Calculated properties

Q: What does PBEsol ΔSCF on r²SCAN geometries give for Ir_Ga in zincblende gallium(III) arsenide (charge +2, atom: As with 1 Ir at 2.37 Å and 3 Ga at 2.52 Å, 2.4 Å from the defect) (remark: such values missed their lab check; one k-point can split like atoms by about 0.3 eV; less sure, as charge may have moved towards the hole)?
A: The As 3d core-level shift (CLS) referenced to the ideal bulk crystal is 0.62 eV.